PtSn4 on SiGe(110) by r²SCAN → interface energy per unit area 0.56 J/m2